{"compound": "ordered RhIn₀.₂Al₀.₈", "space_group": "P4/mmm", "method": "PET-OMat-S (machine-learned potential)", "remark": "without LO-TO splitting", "highest Γ-point phonon frequency [cm-1]": 389}
{"compound": "AlPt₂Ti", "space_group": "P4/mmm", "method": "DFT (LDA)", "density of states N(E) averaged over approximately EF ± 0.4 eV [states/eV per atom]": 0.724}